- SnPbS2 (Pmmm), neutral S vacancy (next to 6 Sn), 24-atom cell, from the pure elements: PBEsol formation enthalpy 2.06 eV